Calculated properties

Compound, System, Functional, Remark, Result
amorphous Si3N4 bearing 4.3 NH2 and 4.3 NH nm⁻² compared with amorphous SiO2 bearing 4.1 OH nm⁻², "initial uptake of tricarbonyl(trimethylenemethane)ruthenium after the inhibitor acetylacetone (enol) (100 Pa; a layer with a one-molecule gap in each cell wherever it stays), precursor partial pressure 10 Pa", transition-state theory on HSE06-D3(BJ)//r2SCAN+rVV10 (no better than guessing on published processes), "r2SCAN+rVV10 missed its lab check on sticking probabilities; first steps on ideal surfaces, not a film's selectivity; one patch of a glass that a learned potential made; the limits are for a further step that takes 1 s or no time; the reference surface relaxed to a lower form; the slab has a lower form; this approach missed its lab check on selectivity", "lower-bound log₁₀ uptake-rate ratio, Si3N4/SiO2, at 150 °C -5.6; lower-bound log₁₀ uptake-rate ratio, Si3N4/SiO2, at 250 °C -6.3; lower-bound log₁₀ uptake-rate ratio, Si3N4/SiO2, at 350 °C -5.0; log10 of the Si3N4/SiO2 uptake rate ratio, upper limit, at 150 °C -2.3; log10 of the Si3N4/SiO2 uptake rate ratio, upper limit, at 250 °C 0.5; log10 of the Si3N4/SiO2 uptake rate ratio, upper limit, at 350 °C 2.7"
silicon, "antimony-vacancy complex, charge 0, spin 1/2, about Cs symmetry, nucleus: Si with 4 Si at 2.36 Å, 5.92 Å from the atom with the most spin", hybrid DFT (HSE06), the ground state is unsure; the isotropic part lacks core polarization, Si-29 contact hyperfine constant -11.4 MHz; anisotropic ²⁹Si hyperfine constant b (A∥ = a + 2b) -2.04 MHz
hydroxylated m-ZrO2(-111) slab carrying 4.5 bridging OH per nm², "reaction MoCl5 → MoCl4* + Cl* at a full inhibitor layer of butylphosphonic acid (bound by BuPO3H2 + OH* → PC4H10O3* + H2O; 4.5 per nm²), less one molecule per cell,, supercell area 1.33 nm², p_gas = 10 Pa", transition-state theory on r2SCAN+rVV10, not checked against measurements; an unconfirmed saddle; the reference layer relaxed to a lower form; with estimated vibrations, "log10 A (s⁻¹), reaction from the adsorbed state, 400 °C 12.4; log10 of the rate constant from the adsorbed state in s⁻¹ at 400 °C 0.8"
a 3-layer stack of BN in Ab Ba Ab stacking, "sites lettered from the bottom, anions in capitals", r2SCAN+rVV10, -, interplanar spacing across the van der Waals gap between layers 1 and 2 from the bottom 3.287 Å; interplanar spacing across the van der Waals gap between layers 2 and 3 from the bottom 3.287 Å
pristine (110) facet of rutile-type TiO2, "surface Ti atom (bonded to 5 O, and to Cl of the adsorbate; 1.4 Å below the adsorbate-free surface's top heavy atom; one of 2 alike) beside the adsorbed product of the step MoO2Cl2 → MoO2Cl* + Cl*, adsorption density 0.87 nm⁻²", r2SCAN ΔSCF on r2SCAN+rVV10 geometries, "its lab check passed, but had no case like this; the product may have lower forms; less sure, as electrons probably drifted into a level that the hole pulls down; less sure for a transition metal in a compound", Ti 2p3/2 core-level shift with respect to the substrate line 0.09 eV; final-state contribution to the Ti 2p3/2 core-level shift relative to the substrate peak 0.00 eV
polar Pca2₁ HfO2 containing Dy on 18.8% of cation sites together with compensating O-site vacancies on 4.69% of O sites, "fully relaxed, single Hf26Dy6O61 SQS", hybrid DFT (HSE06), the polar phase is strongly distorted, "mean static k value at fixed strain 24.1; static dielectric constant for E ∥ a (long axis), clamped cell 20.4; κ along b (static, fixed strain) 23.4; clamped static relative permittivity along the polar axis c 28.5"
reaction AlH(N(CH3)2)* → AlH* + N(CH3)2* on Al-terminated γ-TiAl(110), -, RPBE//rev-vdW-DF2, -, activation energy from the adsorbed reactant 0.70 eV
amorphous phase of InGaZnO4 (270 K/ps quench), "O atom (bonded to 2 In and 1 Zn at 1.93 to 2.11 Å), quenched sample no. 2, free of defects", LAK on r2SCAN geometries, such values missed their lab check; a learned potential made the glass, ¹⁷O C_Q 5.00 MHz